formula & space group & functional & calculated absorption edge offset above Eg [eV] & absorption threshold for vertical transitions at α = 10 μm⁻¹ [eV] & α at 589 nm (direct transitions only) [per μm] & limiting efficiency of a 0.5-micrometre-thick solar cell based on the direct absorption spectrum [%] \\
\hline
rhombohedral V3CrMg2S8 & #166 & r2SCAN shifted to the HSE06 gap & 0.00 & 1.93 & 17 & 24.8 \\